Calculations on Sr3CaO4 (space group Pm-3m) with hybrid DFT (HSE06) yield a hole conductivity effective mass (directional harmonic mean) of 0.875 mₑ, a polycrystalline shear modulus in the Voigt-Reuss-Hill approximation of 63.46 GPa, a modulus of elasticity (Hill average) of 156.3 GPa, a single-crystal elastic constant C11 of 186.2 GPa, a single-crystal elastic constant C12 of 52.56 GPa and a single-crystal elastic constant C44 of 61.31 GPa.

Calculations on In6P4SbAs (space group C222) with hybrid DFT (HSE06) yield a hole conductivity effective mass (directional harmonic mean) of 0.132 mₑ.

Calculations on BeNaAgSiSe4 (space group I-4) with MVS yield a hole conductivity effective mass (directional harmonic mean) of 1.338 mₑ.

Calculations on orthorhombic Ga<sub>2</sub>Al<sub>2</sub>PSb<sub>3</sub> (space group Pmm2) with DFT (r2SCAN) yield a hole conductivity effective mass (directional harmonic mean) of 0.284 mₑ, a polycrystalline shear modulus in the Voigt-Reuss-Hill approximation of 37.20 GPa, a modulus of elasticity (Hill average) of 92.71 GPa, a Hill-averaged Poisson ratio of 0.246, a Vickers hardness predicted by an empirical model of 5.618 GPa and a polycrystalline P-wave velocity of 4.914 km/s.

With mTASK, we obtain for rhombohedral ZnTe (space group R-3m) a hole conductivity effective mass (directional harmonic mean) of 0.412 mₑ. Experiment gives ZnTe (zincblende, F-43m) a hole mass of 0.65 m_e.

With rVV10, we obtain for a sheet of Sn4PtS3Se7 (space group Cm) (2 layers) a hole conductivity effective mass (directional harmonic mean) of 0.541 mₑ.

With SOGGA, we obtain for a sheet of UO2F2 (space group R-3m) (3 layers) a hole conductivity effective mass (directional harmonic mean) of 4.705 mₑ.

With DFT-PBEsol, we obtain for orthorhombic Li<sub>2</sub>HgSiSe<sub>4</sub> (space group Pmn2<sub>1</sub>) (remark: doubtful) a hole conductivity effective mass (directional harmonic mean) of 0.732 mₑ.

With TM, we obtain for CaHfIrGa (space group F-43m) a hole conductivity effective mass (directional harmonic mean) of 0.568 mₑ.

Calculations on a 2D form of monoclinic TaOI<sub>2</sub> (space group C2/m) (1 layer) with DFT (LDA) (remark: doubtful) yield a hole conductivity effective mass (directional harmonic mean) of 1.418 mₑ.

With DFT (r2SCAN), we obtain for monoclinic Li<sub>4</sub>SO<sub>3</sub>H<sub>4</sub> (space group Pm) a hole conductivity effective mass (directional harmonic mean) of 1.234 mₑ.

Calculations on trigonal TeP<sub>2</sub>O<sub>6</sub>F<sub>2</sub> (space group P-3) with rev-vdW-DF2 yield a hole conductivity effective mass (directional harmonic mean) of 3.199 mₑ.

With r²SCAN+D4, we obtain for BaSrTe2 (space group R3m) a hole conductivity effective mass (directional harmonic mean) of 0.407 mₑ.

With DFT (r2SCAN), we obtain for orthorhombic Fr<sub>3</sub>KBr<sub>2</sub>Cl<sub>2</sub> (space group Cmmm) (remark: doubtful) a hole conductivity effective mass (directional harmonic mean) of 1.330 mₑ.

With DFT (r2SCAN), we obtain for RbInBr2 (space group C2/c) a hole conductivity effective mass (directional harmonic mean) of 0.618 mₑ.

With hybrid DFT (HSE06), we obtain for monoclinic SrPb<sub>2</sub>I<sub>2</sub>Br<sub>4</sub> (space group Pm) (remark: doubtful) a hole conductivity effective mass (directional harmonic mean) of 1.041 mₑ.

Calculations on monoclinic YScTa<sub>2</sub>O<sub>8</sub> (space group P2) with TASK (remark: doubtful) yield a hole conductivity effective mass (directional harmonic mean) of 2.607 mₑ.

With HSEsol, we obtain for monoclinic Mg<sub>3</sub>S<sub>2</sub>Se (space group Cm) a hole conductivity effective mass (directional harmonic mean) of 0.655 mₑ.

Calculations on BeZnGe2As4 (space group C2) with DFT (r2SCAN) yield a hole conductivity effective mass (directional harmonic mean) of 0.158 mₑ.

With r²SCAN+rVV10, we obtain for orthorhombic Ga₂MnWO₈ (space group #65) (remark: doubtful) a hole conductivity effective mass (directional harmonic mean) of 2.828 mₑ.

Calculations on a 2D form of monoclinic W<sub>3</sub>Mo<sub>2</sub>S<sub>6</sub>Se<sub>4</sub> (space group Cm) (1 layer) with rVV10 yield a hole conductivity effective mass (directional harmonic mean) of 0.521 mₑ.

Calculations on SnC6Si (space group I-4) with DFT (LDA) yield a hole conductivity effective mass (directional harmonic mean) of 0.453 mₑ.

Calculations on a 2D form of orthorhombic Bi<sub>2</sub>Te<sub>3</sub> (space group Pnma) (2 layers) with r²SCAN+rVV10 yield a hole conductivity effective mass (directional harmonic mean) of 0.689 mₑ.

Calculations on monoclinic Hf<sub>4</sub>ZrS<sub>4</sub>Se<sub>6</sub> (space group Cm) with optB88-vdW yield a hole conductivity effective mass (directional harmonic mean) of 0.282 mₑ.

With SCAN+rVV10, we obtain for monoclinic SnPbGe<sub>10</sub>S<sub>2</sub>Se<sub>10</sub> (space group Cm) (remark: doubtful: the gap is so narrow that the bands may be inverted) a hole conductivity effective mass (directional harmonic mean) of 0.188 mₑ.

Calculations on wurtzite AlAs with SG4 yield a hole conductivity effective mass (directional harmonic mean) of 0.291 mₑ and a median ħω of optical transitions of 4.191 eV.

With r²SCAN+D4+SOC, we obtain for Ba2MgBi2 (space group Cmc21) a hole conductivity effective mass (directional harmonic mean) of 0.155 mₑ.

Calculations on HfZrS6 (space group Pm) with TASK (remark: doubtful) yield a hole conductivity effective mass (directional harmonic mean) of 1.036 mₑ.

With DFT (r2SCAN), we obtain for CdMg2ZnS4 (space group C2) a hole conductivity effective mass (directional harmonic mean) of 0.576 mₑ.

Calculations on orthorhombic Ti<sub>2</sub>GeO<sub>6</sub> (space group C222) with DFT (LDA) (remark: doubtful) yield a hole conductivity effective mass (directional harmonic mean) of 2.218 mₑ.

With rSCAN, we obtain for K2HfH6 (space group P-62m) a hole conductivity effective mass (directional harmonic mean) of 2.465 mₑ.

With SOGGA11, we obtain for tetragonal Zn<sub>2</sub>SnGeAs<sub>4</sub> (space group I-4) a hole conductivity effective mass (directional harmonic mean) of 0.067 mₑ, a polycrystalline shear modulus in the Voigt-Reuss-Hill approximation of 27.72 GPa, a modulus of elasticity (Hill average) of 72.90 GPa, an ω<sub>max</sub>(Γ) of the simulation cell of 264.3 cm^-1, a ZnSnAs<sub>2</sub>–ZnGeAs<sub>2</sub> mixing energy (I-42d endmembers as reference) of 4.683 meV per atom and a Hill-averaged Poisson ratio of 0.315.